{"compound": "MgScSe2I", "space_group": "No. 119", "system": "(100) facet, film thickness 8.5 Å", "method": "rev-vdW-DF2", "EA [eV]": 4.53}
{"compound": "chalcopyrite CuInSe2", "space_group": "I-42d", "system": "(110) surface, 10.2 Å film", "method": "GGA-PBE", "EA [eV]": 4.17, "experiment": "CuInSe2 (I-42d): electron affinity = 4.58 eV"}
{"compound": "CdZn3O4", "space_group": "Cm", "system": "(010) surface, 8.3 Å film", "method": "GGA-PBEsol", "EA [eV]": 4.96}
{"compound": "CdZnTe2", "space_group": "No. 156", "system": "(11-20) facet, film thickness 9.0 Å", "method": "GGA-PBE", "EA [eV]": 3.69}
{"compound": "GeSiO4", "space_group": "No. 65", "system": "(100) facet, film thickness 15.2 Å", "method": "r2SCAN meta-GGA", "EA [eV]": 4.79}
{"compound": "magnesium oxide (MgO)", "system": "(10-10) surface slab, around 14 angstroms thick, outermost magnesium swapped out for cadmium", "method": "HSE06@PBE", "EA [eV]": 3.75}
{"compound": "pyrite-type CdS2", "system": "(001) facet, film thickness 15.7 Å", "method": "GGA-PBEsol", "remark": "doubtful: the k-points may have missed a band edge, or a crossing of bands", "EA [eV]": 3.77}
{"compound": "hafnium silicate (HfSiO4)", "space_group": "No. 216", "system": "(110) facet, film thickness 11.7 Å", "method": "DFT-LDA", "EA [eV]": 5.05}
{"compound": "WZ gallium arsenide", "system": "(11-20) facet, film thickness 4.0 Å", "method": "GGA-PBEsol", "EA [eV]": 3.78, "experiment": "GaAs (cubic, F-43m): electron affinity = 4.07 eV"}
{"compound": "BaZnO2", "space_group": "P3121", "system": "(10-10) surface, 11.9 Å film", "method": "GGA-PBEsol", "EA [eV]": 2.32}
{"compound": "LaSO", "space_group": "No. 64", "system": "(110) facet, film thickness 5.4 Å", "method": "r2SCAN meta-GGA", "EA [eV]": 1.66}
{"compound": "2H-tungsten ditelluride", "space_group": "No. 194", "system": "2D form, layer count 2", "method": "rev-vdW-DF2", "EA [eV]": 3.84}